PBEsol+DMFT predicts that tetragonal CsPdC2N2Br in #139 has a largest lasting moment of a d shell in the paramagnet of 0.000 μB and a largest instantaneous moment of a d shell of 0.862 μB.